Calculated properties

When cubic lead fluoride in Fm-3m (biaxially strained by +1.5% in the (111) plane) is calculated with LAK, the strain energy is 1.995 meV atom⁻¹ and the average in-plane stress (tensile positive) is 1.450 GPa.
We ran EAM (force field) on monoclinic Mo$_{6}$WTa in Pm (biaxially strained by +0.5% in the (001) plane) and found that its strain energy is 1.098 meV atom⁻¹ and its average in-plane stress (tensile positive) is 2.193 GPa.
When cubic AgKSiF$_{6}$ in F-43m is calculated with PBE (remark: without LO-TO splitting), the highest phonon wavenumber at q = 0 (without LO–TO splitting) is 667 cm^-1.
In experiments on LiCl (Fm-3m), the band gap is 9.4 eV (NaCl structure). When B1 lithium chloride is calculated with revPBE+D3(BJ), the theoretical E$_{g}$^dir is 6.973 eV.